First-principles data

ordered In0.5Ga0.5S0.25Te0.75(11-20) surface [R3m, rhombohedral], 4.1 Å thick film
functional: SevenNet-l3i5 (machine-learned potential)
γ_surf: 0.05 J/m²

K3TaNb2O9 [Pm, monoclinic]
functional: DFT (LDA)
calculated widest gap in the density of states around E_F: 2.006 eV
calculated electronic gap between occupied and empty levels: 2.006 eV

ordered Hf2.5Ti0.5Rh2(110) surface [P4/mmm, tetragonal], 9.2 Å thick film
functional: HSEsol
remark: doubtful: it includes the strain energy of another functional's geometry
γ_surf: 1.73 J/m²

ZrAuZn2, (110) film, about 9 Å thick, with Ga for the outermost Zn
functional: hybrid DFT (HSE06)
calculated electronic band gap: 0.00 eV